DFT results

Task: estimate the DFT (r2SCAN) result for the hexagonal PdMn3(10-11) surface (#194).
Answer: E_surf 1.7 J/m²

Task: estimate the r²SCAN+rVV10 result for the (0001) surface of NaBi2InSe4 (R-3m).
Answer: E_surf 0.3 J/m²

Task: estimate the DFT (r2SCAN) result for the monoclinic Mn5MoC3(13-1) surface (#8).
Answer: E_surf 1.9 J/m²

Task: estimate the DFT (r2SCAN) result for the orthorhombic Zr5N6(001) surface (#63).
Answer: E_surf 1.4 J/m²

Q: What does DFT (r2SCAN) give for the orthorhombic InPd4Mn3(100) surface (#51)?
A: The E_surf is 1.4 J/m².

Q: What does DFT (r2SCAN) give for the (110) surface of Mn4Ga3Ge (P4/mmm)?
A: The E_surf is 1.1 J/m².

Q: What does DFT (r2SCAN) give for the rhombohedral TaRu3TiSr6O18(0001) surface (#146)?
A: The E_surf is 0.7 J/m².

Q: What does DFT (r2SCAN) give for the orthorhombic Tc3Ba2O8(102) surface (#65)?
A: The E_surf is 1.4 J/m².